Within PBEsol on HSE06 geometries, Pt on Si's site next to Se on Si's site in diamond cubic Si in Fd-3m (charge 0, spin 1, about C3v symmetry, nucleus: Si with 4 Si at 2.36 Å, 3.81 Å from the atom with the most spin, mean of 6 alike) (remark: the ground state is unsure; a mean over unlike nuclei or directions; not a gapped ground state in this method; sensitive to the k-mesh; rough, as it's sensitive to the k-mesh; the isotropic part lacks core polarization) is found to have an isotropic hyperfine interaction with the ²⁹Si nucleus of -8.14 MHz and a ²⁹Si anisotropic hyperfine parameter b (with A∥ = a + 2b) of -0.76 MHz.
A nearest-neighbor Sc_Si–O_i pair in 4H-silicon carbide (4H polytype, charge 0, spin 1/2, on the quasi-cubic site of Si, about Cs symmetry, nucleus: Si with 4 C at 1.83 to 1.88 Å, 1.83 Å from the atom with the most spin, mean of 2 alike) was studied in PBEsol on HSE06 geometries (remark: the isotropic part lacks core polarization), where its isotropic hyperfine interaction with the ²⁹Si nucleus equals 18.7 MHz and its ²⁹Si anisotropic hyperfine parameter b (with A∥ = a + 2b) equals -0.58 MHz.